Simulation summary

Compound & Theory & Remark & Result \\
\hline
amorphous P15Se62S23 & r2SCAN with HSE06's shift & a learned potential made the glass; this method failed a lab check: Tauc gap, between like materials & calculated E$_{Tauc}$ 1.70 eV \\
amorphous Hf55Sc25Al20 oxynitride with 50% N & r2SCAN with HSE06's shift & a learned potential made the glass & calculated E$_{Tauc}$ 3.40 eV; n (λ = 633 nm) 2.346 \\
amorphous As23Se57Te20 & r2SCAN with HSE06's shift & a learned potential made the glass; this method failed a lab check: Tauc gap, between like materials & calculated E$_{Tauc}$ 1.19 eV \\
Si$_{0.52}$Al$_{0.35}$Ca$_{0.13}$O$_{0.678}$N$_{0.678}$ glass & r2SCAN with HSE06's shift & a learned potential made the glass & calculated E$_{Tauc}$ 5.03 eV; n (λ = 633 nm) 1.826 \\
amorphous Ga29Ge29In29Zn13 oxide & r2SCAN with HSE06's shift & a learned potential made the glass & calculated E$_{Tauc}$ 2.88 eV; n (λ = 633 nm) 1.910 \\
Ge$_{25}$Te$_{39}$Se$_{36}$ glass & r2SCAN with HSE06's shift & a learned potential made the glass; this method failed a lab check: Tauc gap, between like materials & calculated E$_{Tauc}$ 1.04 eV \\
33.3Bi$_{2}$O$_{3}$·66.7ZrO$_{2}$ glass & r2SCAN with HSE06's shift & a learned potential made the glass & calculated E$_{Tauc}$ 3.65 eV; n (λ = 633 nm) 2.275 \\
75SiO$_{2}$·15.6K$_{2}$O·9.4Na$_{2}$O glass & r2SCAN with HSE06's shift & a learned potential made the glass & calculated E$_{Tauc}$ 5.75 eV; n (λ = 633 nm) 1.470 \\
Si$_{0.72}$B$_{0.22}$Ca$_{0.06}$O$_{0.452}$N$_{0.918}$ glass & r2SCAN with HSE06's shift & a learned potential made the glass & calculated E$_{Tauc}$ 4.82 eV; n (λ = 633 nm) 1.812 \\
Ge$_{20}$Sb$_{10}$Te$_{40}$Se$_{30}$ glass & r2SCAN with HSE06's shift & a learned potential made the glass; this method failed a lab check: Tauc gap, between like materials & calculated E$_{Tauc}$ 0.951 eV \\
amorphous Si58Mg27B15 oxide & r2SCAN with HSE06's shift & a learned potential made the glass & calculated E$_{Tauc}$ 6.71 eV; n (λ = 633 nm) 1.527 \\
amorphous Ta38Si30Zr22Y10 oxide & r2SCAN with HSE06's shift & a learned potential made the glass & calculated E$_{Tauc}$ 5.08 eV; n (λ = 633 nm) 1.936 \\